Calculated properties

With DFT (PBEsol), we obtain for Ca11La3Sm2O14 (P4mm) (compare: mixture) (remark: 4f levels left out) an Eg (PBEsol) of 0.00 eV. Calculations on Be2B6O11 (P-1) (compare: mixture) with DFT (PBEsol) yield an Eg (PBEsol) of 7.18 eV.